First-principles data

At the HSE06 hybrid DFT level, Al_Ni (next to 5 Ge, 3 Ni, 1 Pd and 1 Si) in Pd₄Ni₄Ge₅Si₃ (Pm) (substitution level 1/8) shows a substitutional energy of 1.60 eV.
According to DFT-LDA, Ag substituting for Ni in ScNi2Zn10 (P-1) (1 in 4) (remark: doubtful: it includes the strain energy of another functional's geometry) has a substitutional energy of 0.91 eV.
According to HSE06 hybrid DFT, In substituting for Zn in RbLiZnO2 (C2/m) (1 in 6) has a substitutional energy of 1.86 eV.
At the HSE06 hybrid DFT level, Al_Zn (site 3 of 5) in CdZn₅S₃Se₃ (Cm) (substitution level 1/15) (remark: doubtful: it includes the strain energy of another functional's geometry) shows a substitutional energy of 1.29 eV.